{"formula": "3R-WS2", "sg": "R3m", "case": "sheet, 1 layer", "xc": "PBEsol+D3(BJ)-ATM+SOC", "energy of cleavage [J m-2]": 0.72}
{"formula": "sulvanite copper niobium selenide", "case": "Mo(Nb) defect, substitution level 1/4", "xc": "r2SCAN", "lattice parameter along the a axis [angstrom]": 5.657, "doped-site bond distance d_avg, averaged over the 4 nearest neighbours [angstrom]": 2.417, "volume change per atom [%]": -0.421}
{"formula": "Nb2AsP", "sg": "Imm2", "case": "(100) surface, 6.8 Å film", "xc": "PBE", "work function [eV]": 4.58}
{"formula": "FeCo3", "sg": "Pm-3m", "case": "(111) surface, 6.0 Å thin film", "xc": "vdW-DF-cx", "magnetization M [μ_B/atom]": 1.88}